Calculated properties

r2SCAN meta-GGA predicts that an O atom (bonded to 1 Ga and 3 Zn; 2.90 Å from the defect) at an O vacancy holding one H (charge -1; as H on metal; the missing O was bonded to 3 In and 1 Zn; nearest metals Zn at 1.7 Å, In at 2.0 Å, In at 2.3 Å, In at 2.3 Å and Zn at 3.0 Å) in amorphous InGaZnO₄ (a-InGaZnO₄) (remark: not checked against measurements; a learned potential made the glass; it may ionize in a larger cell; metals trap two of the electrons, and in HSE06 such forms are almost never as stable as charge +1; without the cell's charged background, about 0.2 eV higher per unit of positive charge; with the core hole its sign may differ) has an O 1s binding energy shift in the initial-state approximation, relative to the O mean in the pristine film of 0.77 eV and an initial-state chemical shift of the O 1s XPS binding energy from the same atom's defect-free value of -0.01 eV.